{"compound": "gaseous tetramethylgermane (GeMe4)", "system": "Ge atom (bonded to 4 C), isolated molecule", "method": "r2SCAN+rVV10", "interatomic distance between bonded Ge and C atoms [Å]": 1.95}